tetragonal Ti-In compound Ti$_2$In$_5$ in P4/mbm, #127
functional: r2SCAN
unscreened plasma energy of free electrons: 2.42 eV
least unscreened plasma energy over polarisations: 1.87 eV
sunlight absorbed by an opaque piece: 43 %
daylight through a 10 nm film: 20 %
mean interband ε2 from 800 to 2500 nm: 38

tetragonal Y-Ir-In compound Y$_5$Ir$_4$In in P4/mmm, #123
functional: r2SCAN
interband ε2 (0.5 eV): 90
interband ε2 (0.75 eV): 73
interband ε2 (1 eV): 37
interband ε2 (1.25 eV): 28
interband ε2 (1.5 eV): 19
interband ε2 (2 eV): 11

MnSbF2 in R-3m
functional: r2SCAN+U+rVV10
sizes of spin moments (with spin-orbit coupling, Mn): 4.25 μB
net spin moment (with spin-orbit coupling): 4.98 μB per formula unit

orthorhombic Zr$_2$At$_3$Cl$_3$ in Amm2, #38
functional: r2SCAN+rVV10
hole mass (along a): 0.092 m_e
hole mass (along b): 6.6 m_e
hole mass (along c): 7.5 m_e

Sc4WRu5 in P4/mmm
functional: r2SCAN
remark: metallic, and in good metals electrons carry most of the heat
bulk over shear modulus: 2.20
longitudinal sound speed: 5.51 km/s
transverse sound speed: 2.93 km/s
mean sound speed: 3.27 km/s
Debye temperature: 387 K
minimum lattice thermal conductivity: 1.0 W/(m K)

hexagonal yttrium copper silicide (YCuSi) in P6$_3$/mmc, #194
functional: r2SCAN
absorption of a small sphere in water (400 to 700 nm): 23 μm²/μm³
absorption of a small sphere in water (700 to 1350 nm): 4.4 μm²/μm³

hexagonal barium silicide (Ba$_2$Si) in P$\bar{6}$2m, #189
functional: r2SCAN
mean Bader charge (Ba): 1.07 e
mean Bader charge (Si): -2.14 e

hexagonal scandium tin germanide (Sc$_6$Sn$_2$Ge) in P$\bar{6}$2m, #189
functional: r2SCAN
site moments (Sn): -0.06 μB
site moments (Ge): -0.08 μB

hexagonal yttrium nickel antimonide (YNi$_2$Sb) in P6$_3$/mmc, #194
functional: HSE06
calculated band gap: 0.00 eV

tetragonal magnesium nickel phosphide (MgNi$_2$P$_2$) in I4/mmm, #139
functional: r2SCAN
mean interband ε2 from 800 to 2500 nm: 16

orthorhombic titanium oxide (Ti$_4$O) in Pmmm, #47
functional: r2SCAN
interband ε2 (0.5 eV): 49
interband ε2 (0.75 eV): 39
interband ε2 (1 eV): 27
interband ε2 (1.25 eV): 28
interband ε2 (1.5 eV): 31
interband ε2 (2 eV): 28

orthorhombic sodium thallium gadolinium oxide (Na$_2$TlGdO$_4$) in Fmmm, #69
functional: r2SCAN
hole mass (along a): 2.0 m_e
hole mass (along c): 2.9 m_e